Simulation summary

Cd3ZnTe2Se2 (space group Amm2); DFT-PBEsol; harmonic average of the effective mass of holes over crystal directions: 0.124 m₀
Zn5S3Se2 (space group Cm), +1% uniaxial strain along [001]; DFT-PBE; harmonic average of the effective mass of holes over crystal directions: 0.308 m₀; strain energy: 0.637 meV/atom; tension-positive uniaxial stress: 1.029 GPa
SnSiGeO6 (space group P1), +1.6% biaxial strain in the (010) plane; DFT-PBEsol (remark: doubtful); harmonic average of the effective mass of holes over crystal directions: 4.243 m₀
anatase-type SnO2 (space group I41/amd), at 9 GPa; DFT-r2SCAN (remark: doubtful); harmonic average of the effective mass of holes over crystal directions: 2.964 m₀
MoW3S2Se6 (space group P3m1, No. 156), +1.6% (0001) biaxial strain, out-of-plane dimension fixed; DFT (LDA) (remark: doubtful: the gap is so narrow that the bands may be inverted); harmonic average of the effective mass of holes over crystal directions: 0.902 m₀
h-boron nitride, under uniaxial strain of +1% in the [0001] direction; optB88-vdW (remark: doubtful); harmonic average of the effective mass of holes over crystal directions: 0.987 m₀
Cd3Zn2Mg3Te8 (space group Pm, No. 6); DFT (LDA); harmonic average of the effective mass of holes over crystal directions: 0.258 m₀
B2Al2N3P (space group Pm); MS2; harmonic average of the effective mass of holes over crystal directions: 0.419 m₀
SrO2 (space group I4/mmm), on the lattice of BaO2; DFT-r2SCAN; harmonic average of the effective mass of holes over crystal directions: 2.304 m₀
Ga2InScO6 (space group R3, No. 146); DFT-PBEsol (remark: doubtful); harmonic average of the effective mass of holes over crystal directions: 1.819 m₀
HfSi2N4 (space group P21/m, No. 11); DFT-PBEsol (remark: doubtful); harmonic average of the effective mass of holes over crystal directions: 1.516 m₀
GaSc2YN4 (space group P1, No. 1); DFT (LDA); harmonic average of the effective mass of holes over crystal directions: 0.355 m₀